Simulation summary

Calculations on W-for-Al substitution at the CSL interface of Al3Sc(111) and WC-type TaN(0001) (N-terminated) (1 solute per 0.87 nm², 1:4 surface unit cell match, twist angle 0°, TaN strain -1.6% and -1.6%) with DFT-r2SCAN (remark: not checked against measurements; an idealized interface, with no sites tried inside the TaN; a lower, rearranged form isn't counted; the conductor would break within itself first; the fracture surfaces are metastable) yield an E_seg^FS, substitutional solute from bulk Al3Sc to the Al3Sc fracture surface (negative = bound) of 0.10 eV.
Calculations on a complex of Al substituting for La and N substituting for O in A-La2O3 (S = 1/2 center of charge +2 and roughly C1 symmetry, on the O site coordinated by 4 La at 2.39 Å on average) with DFT-HSE06 yield a net unpaired spin on all aluminum atoms combined of 0.01 electrons, a net unpaired spin on all lanthanum atoms combined of 0.01 electrons, a net unpaired spin on all nitrogen atoms combined of 0.68 electrons and a net unpaired spin on all oxygen atoms combined of 0.30 electrons.
Calculations on a complex of P substituting for Si and a Si vacancy defect in zinc-blende SiGe (F-43m) (alloy with ordered site occupancy, spin-only moment 1 μ_B at charge state 0, 2 μ_B at charge state -1) with HISS (remark: the spin is unsure; the same atoms are lower as another defect; such values missed their lab check) yield a vertical optical emission energy, conduction band to defect, charge 0 before capture of 0.45 eV, a vertical photoionization energy for electron emission from charge state -1 of 0.81 eV, a vertical photoluminescence energy for hole capture at charge -1 of 0.54 eV and a vertical photoionization energy for hole emission from charge state 0 of 0.90 eV.
Calculations on InMe3 adsorbed on 4H-SiC(000-1), with one H on each top C atom (molecular adsorption, coverage 1.02 nm⁻²) with r2SCAN+rVV10 (remark: not checked against measurements) yield an adsorption energy, defined as E(adsorbate/surface) − E(surface) − E(free adsorbate) of -0.51 eV.
Calculations on the decomposition CH3NH2* → CH3* + NH2* on MoSi2(110) (tetragonal, Mo/Si-terminated) with rev-vdW-DF2 (remark: this method missed its lab check) yield a forward barrier E_a,fwd, referenced to the adsorbed reactant of 2.27 eV and an E_TS − E(gas-phase reactant) of 0.90 eV.
With r2SCAN on HSE06 geometries, we obtain for a complex of Al substituting for Si and Zr substituting for Si in quartz (SiO2) (P3221) (charge 0, spin 1/2, about C1 symmetry, nucleus: Zr with 4 O at 1.90 to 2.03 Å, part of the defect, 2.03 Å from the atom with the most spin) (remark: HSE06, which gave the structure, may spread the hole too far; the isotropic part is numerically unsure by about 3 MHz; the isotropic part lacks core polarization; in a test radical the isotropic part was over 25% off the all-electron value) a ⁹¹Zr Fermi contact term A_iso of 11.0 MHz.
Calculations on thermal Ni2Al3 ALD with the Ni(CO)4–Al(N(CH3)2)3–H2 pulse sequence on the Al-terminated Ni2Al3(10-11) starting surface (doses: 10 Pa for 2 s then 100 Pa for 10 s then 100 Pa for 10 s, with 5 s purges) with a mean-field microkinetic model on optB88-vdW//rev-vdW-DF2 (worse than guessing on published processes) (remark: this model missed its lab check; growth from the precursor alone may be false; the model has no sink for the precursor's carbon, so any that stays limits growth; no growth of Ni2Al3, with solid C favoured; that may be false, as this functional puts deposition too far uphill; a gap in growth may be false, as a full layer can jam in the model) yield a net Al gain per ALD cycle at a substrate temperature of 200 °C of 0.00 atoms/nm² and a net Ni gain per ALD cycle at a substrate temperature of 200 °C of 0.00 atoms/nm².
Calculations on an O atom (bonded to 3 Al of the surface) of reacted N2O (split into N2 (with no bond to the surface) and O (on Al)) on uncovered (111) face of aluminum (θ = 0.91 nm⁻²) with r2SCAN+rVV10 (remark: other products may be lower) yield an adsorbate–substrate bond distance d(O–Al) of 1.84 Å and a Δz above the uppermost heavy atom of the adsorbate-free surface of 0.8 Å.
Calculations on one silicon atom on suspended defect-free monolayer 1H-WSe2 with RPBE-D3(0) on r2SCAN+rVV10 geometries (remark: r2SCAN+rVV10 missed the one such barrier measured; bonds of the sheet break open; new bonds form within the sheet; partly strain, at r2SCAN+rVV10's lattice constant) yield an energy at the translocation transition state referenced to the gas-phase atom of 0.42 eV.
With ωB97M-V/SMD//B3LYP-D4 with 12 explicit outer waters and a learned potential's vibrations, we obtain for the aqueous conversion of [Fe(CN)2(H2O)4]⁺ (octahedral, doublet, ligand bound by 2 C) to [Fe(CN)2(H2O)4]⁺ (octahedral, sextet, ligand bound by 2 C) (ligand, in any protonation state: cyanide) (remark: not checked against measurements; unsure by about 10 kJ/mol) a change in standard Gibbs free energy at 25 °C of 5.0 kJ/mol.
Calculations on a complex of La substituting for Zr and interstitial H in zircon-type ZrSiO4 (charge +1, spin 1/2, about C1 symmetry, nucleus: O with 1 Si at 1.60 Å, 1 Zr at 2.19 Å and 1 La at 2.40 Å, 2.6 Å from the atom with the most spin) with DFT-HSE06 (remark: this charge is never the stable one) yield a PAW-sphere p spin population of the atom of 0.032 electrons.
Calculations on the reaction Cl* + H* → HCl(g) (recombinative desorption) at two top atoms that face each other across a trough (In-Cl and P-H) on otherwise clean InP(110) (1.47 nm² cell) with r2SCAN+rVV10 (remark: this method missed its lab check on barriers; the saddle may be that of another motion) yield a barrier height of 1.02 eV, an activation energy of the reverse reaction starting from the adsorbed products of 0.00 eV and an overall reaction barrier, maximum energy rise from any state to a subsequent state, including product desorption of 1.38 eV.
Calculations on an O atom (neighbours Ga at 1.87 Å (which has 5 O), Zn at 1.93 Å (4 O), Zn at 2.00 Å (3 O); 3.2 Å from the defect) at an O vacancy (charge 0; the missing O was bonded to 1 Ga and 3 Zn; nearest metals Zn at 1.6 Å, Zn at 1.6 Å, Zn at 1.9 Å, Ga at 2.2 Å and Ga at 3.2 Å) in amorphous GaZnO_x (Ga/Zn = 1/1) (spectral broadening 1 eV, measured ZnO peak used as the energy calibration standard) with r2SCAN with half a core hole (remark: not checked against measurements; a learned potential made the glass) yield a cross section at the 1st of 2 maxima in the O K-edge NEXAFS spectrum of 1.03 Mb and an oxygen K-edge photoabsorption cross section at peak 2 of 2 of 0.59 Mb.
Calculations on a Zn atom (bonded to 4 O; 2.98 Å from the defect) at an O vacancy (charge +2; the missing O was bonded to 1 In and 3 Zn; nearest metals Zn at 1.9 Å, Zn at 2.3 Å, In at 2.3 Å, Zn at 2.6 Å and Zn at 2.9 Å) in amorphous In-Zn oxide (In:Zn = 1:2) with DFT-r2SCAN (remark: not checked against measurements; a learned potential made the glass; without the cell's charged background, about 0.2 eV higher per unit of positive charge; with the core hole its sign may differ) yield a Zn 1s binding energy shift in the initial-state approximation, relative to the Zn mean in the pristine film of 0.04 eV and an initial-state Zn 1s core-level binding energy shift relative to the same atom in the defect-free structure of 0.00 eV.
Calculations on the first intermediate in the aqueous cleavage of the Si-Ge bond of Si(GeH3)(OH)2-GeH3 (a cluster model of SiGe) by H3PO4 (3 further explicit waters, etchant at 1 mol/L, associative path; at this point: adduct) with ωB97M-V/SMD//B3LYP-D4 yield a WBI of the Si–Ge bond to the leaving group of 0.76 and a leaving-germanium IAO charge of -0.01 e.
With DFT-r2SCAN, we obtain for an O atom (bonded to 3 In; 3.71 Å from the defect) at an O vacancy with one H 4.2 Å away (charge -1; as H on metal; the missing O was bonded to 1 In and 2 Ga; the metals nearest to the vacant site are Zn at 1.7 Å, In at 1.8 Å, In at 2.3 Å, In at 2.4 Å and Ga at 3.5 Å) in a-In–Ga–Zn–O with cation ratio In:Ga:Zn = 4:1:1 (remark: such values missed their lab check; a learned potential made the glass; metals trap two of the electrons, and in HSE06 such forms are almost never as stable as charge +1) an oxygen-17 quadrupolar coupling C_Q of 5.42 MHz and an asymmetry parameter η of the electric field gradient tensor of 0.52.
Calculations on a Mg atom (bonded to 3 C, and to 3 O of the surface) of intact adsorbed MgCp2 on surface-hydroxylated (0001) α-Al2O3 (areal density of bridging OH = 15.3 nm⁻²) (θ = 0.73 nm⁻²) with PBEsol ΔSCF on r2SCAN+rVV10 geometries (remark: not checked against measurements; partly dissociated, with a bond stretched by over 18%) yield a Mg 2p3/2 binding energy shift with respect to the Mg atom bonded to 10 C in MgCp2 vapour of -2.86 eV.
With r2SCAN+rVV10 + harmonic transition-state theory on rescaled r2SCAN geometries and vibrations, we obtain for B interstitial migration in Ti5Si3 (P63/mcm) (fastest direction: [001], at 1 bar B2H6 and 1 bar H2, dilute limit, compound formation neglected) (remark: not checked against measurements; beyond the dilute limit, so only a formal value) a base-10 logarithm of the permeability in atoms per meter per second at 100 °C of 5.7, a base-10 logarithm of the permeability in atoms per meter per second at 400 °C of 15.5 and a base-10 logarithm of the permeability in atoms per meter per second at 800 °C of 20.1.
With DFT-HSE06, we obtain for •Si(Si)_3 with added OH near the interface between Si2N2O and Si(001) (d_int = 1.0 Å (in Si, from interface #2)) (remark: one site in one model; the site was built around H, so may be tight; a lower structure may be missing; its depth differs with its charge; not checked against measurements) a passivation reaction energy (exothermic negative), exchanging atoms with O2 and H2 gas molecules, Fermi level at mid-gap of silicon of -3.83 eV and a ΔE_pass (from H2O, 1/2 H2 released, E_F at Si midgap, negative if exothermic) of -1.22 eV.
With DFT-HSE06, we obtain for Ta on Hf's site next to Zr on Hf's site in HfO2 (Pca21) (charge 0, spin 1/2, about C1 symmetry) (remark: the electron may be partly the host's own) a net unpaired spin on all hafnium atoms combined of 0.05 electrons, a net unpaired spin on all oxygen atoms combined of 0.23 electrons, a net unpaired spin on all tantalum atoms combined of 0.70 electrons and a net unpaired spin on all zirconium atoms combined of 0.02 electrons.
Calculations on initially adsorbate-free monoclinic WO3(001) after uptake of 1.8 HF per nm² (1.08 nm² surface cell) with r2SCAN+rVV10 yield a mean Bader charge of added F bonded to 1 W of -0.63 e and a d(F-W), mean for added F bonded to 1 W of 1.875 Å.
Calculations on a complex of Ge substituting for Al and S substituting for N in AlN (charge -1, spin 1/2, about Cs symmetry, nucleus: Al with 4 N at 1.86 to 1.91 Å, 3.18 Å from the atom with the most spin, mean of 2 alike) with DD-PBE0 on HSE06 geometries yield a ²⁷Al quadrupolar coupling constant of -3.35 MHz and a Voronoi spin population of the atom of 0.006 electrons.
Calculations on Mg-Zr co-doped wurtzite Al0.75Sc0.25N with 4.17% Mg and 4.17% Zr on the cation sites (stress-free, single Al32Sc12Zr2Mg2N48 special quasirandom structure, collective polarization reversal through the hexagonal-BN-like intermediate) with DFT (LDA) (remark: not checked against measurements) yield a ferroelectric switching barrier of 54.6 meV per formula unit, a ΔE between final and initial polarization states, E_final − E_initial, with dopants kept on their original sites of 11.0 meV per formula unit and a c-axis spontaneous polarization, half the polarization change on switching of 109.8 μC cm⁻².
Calculations on a Ga atom (bonded to 5 O at 1.87 to 1.98 Å) in amorphous InGaO_x (In/Ga = 1/2) (melt-quench model no. 5, without defects) with LAK on r2SCAN geometries (remark: such values missed their lab check; a learned potential made the glass) yield a ⁷¹Ga NMR quadrupolar coupling parameter C_Q of -16.9 MHz.
With DFT-r2SCAN, we obtain for Cu substituting for Zn in ZnTe (lowest-energy configuration for each charge state) (remark: not checked against measurements) an algebraically smallest eigenvalue of P_ij, the elastic dipole tensor, in the 0 charge state (positive if the crystal expands) of -4.3 eV, a second-largest principal component of the elastic dipole tensor for charge state 0 (positive if the defect expands the lattice) of -1.4 eV and an elastic dipole tensor, max. principal value (q = 0, > 0 for expansion) of -1.4 eV.
Calculations on the reaction HCHO* → CH2* + O* on Ru(0001) precovered with 2.9 PF3 per nm² (1.02 nm² cell) with harmonic transition-state theory on RPBE//rev-vdW-DF2 (remark: any barrier to entering the layer is left out) yield a decadic logarithm of the reactive sticking coefficient at 300 °C in the absence of blocking by the layer of -7.6.
Calculations on the etch reaction CuCl(s) + H2(g) → CuH(g) + HCl(g) of bulk CuCl (F-43m) with rev-vdW-DF2//r2SCAN+rVV10 (remark: only r2SCAN+rVV10 has a lab check's verdict) yield an overall reaction energy per atom removed of 3.11 eV.
Calculations on interstitial Al in ZnO (charge state +3, free-carrier scattering neglected, defect concentration 1 × 10²⁰ cm⁻³, directionally averaged) with r2SCAN + T-matrix and Boltzmann transport (remark: this method missed its lab check on dopants that give free carriers; the defect's scattering is probably a little low; rough, as an atom is too loosely held to be harmonic; its structure depends on the supercell's size) yield a LTC at 300 K with a 20 nm boundary MFP of 7.12 W/(m K), a LTC at 300 K with a 100 nm boundary MFP of 10.8 W/(m K) and a LTC at 300 K with a 1000 nm boundary MFP of 14.8 W/(m K).
Calculations on an O atom (bonded to 3 In and 1 Zn; 3.07 Å from the defect) at an O vacancy (charge +2; the missing O was bonded to 3 In; nearest metals In at 2.1 Å, In at 2.5 Å, In at 2.8 Å, Zn at 3.0 Å and Zn at 3.3 Å) in amorphous InZnO_x (In/Zn = 2/1) with LAK on r2SCAN geometries (remark: such values missed their lab check; a learned potential made the glass; includes a lasting rearrangement of the glass) yield an oxygen-17 quadrupolar coupling C_Q of 4.62 MHz.
Calculations on the etch step (*Ge)GeI3 → *GeI + GeI2(g) (GeI2 leaving; once the site has reacted with 2 HI) on Ge(100)-2×1 with the dangling bond of every dimer atom saturated by one H (1.28 nm² surface cell) with RPBE//r2SCAN+rVV10 (remark: r2SCAN+rVV10 missed its lab check on desorption; may include the relief of strain in an etched pit) yield a ΔE_r (final state: separated products) of -0.29 eV and an E_des of the gaseous product of -0.20 eV.
Calculations on the reaction N-H* + SiH3Me → N-SiH2Me* + H2 (first ligand exchange) on β-Si3N4(0001) with 6.0 NH2 and 6.0 NH per nm² (1.50 nm² cell) with transition-state theory on HSE06-D3(BJ)//r2SCAN+rVV10 (remark: r2SCAN+rVV10 missed its lab check on barriers) yield a log10 of the reaction rate per free site (s⁻¹) from the gas phase at 1 Torr and 100 °C of -11.7, a log10 of the reaction rate per free site (s⁻¹) from the gas phase at 1 Torr and 200 °C of -8.8, a log10 of the reaction rate per free site (s⁻¹) from the gas phase at 1 Torr and 300 °C of -6.9, a log10 of the reaction rate per free site (s⁻¹) from the gas phase at 1 Torr and 400 °C of -5.6, a log10 of the rate constant (s⁻¹) for reaction from the adsorbed state at 100 °C of -6.3 and a log10 of the rate constant (s⁻¹) for reaction from the adsorbed state at 200 °C of -2.6.
With a collision-limit estimate on PBE0-D3(BJ), we obtain for the gas-phase reaction [InMe2(NEt2)]2 → 2 InMe2(NEt2) (remark: not checked against measurements) a log10 k_∞ (s⁻¹), upper bound, 200 °C of -0.6.